H-terminated Si0.5Ge0.5(100)-(2×1) (one H per dimer atom), surface Ge atom (bonded to 2 H and 2 Si; 0.1 Å above the adsorbate-free surface's top heavy atom) beside reacted F2 (split into 2 × F (on Si)), coverage 0.82 per nm² by r2SCAN+rVV10 (remark: one random arrangement of the alloy; other products may be lower) -> d_min(Ge–H) 1.52 Å, longest Ge–H bond length 1.54 Å, d_min(Ge–Si) 2.39 Å, longest Ge–Si bond length 2.40 Å
clean (111) surface of copper, Ge atom (in Ge2H5; bonded to 3 H and Ge) of reacted Ge2H6 (split into Ge2H5 (on Cu) and H (on Cu)), coverage 1.14 per nm² by r2SCAN+rVV10 (remark: other products may be lower) -> d_min(Ge–H) 1.53 Å, longest Ge–H bond length 1.59 Å, r(Ge-Ge) 2.44 Å, vertical distance above the highest heavy atom of the adsorbate-free surface 3.0 Å